crystal  space group  functional  average volume per atom [Å^3/atom]
Lu1 P3 Y2  P-3m1, #164  PBE  22.2
B2 K1 Pt6 Tl1  P6/mmm, #191  r²SCAN  15.6
FeTeI  I212121  r²SCAN+rVV10  33.5
CaScFeGa6  F-43m  r²SCAN  17.6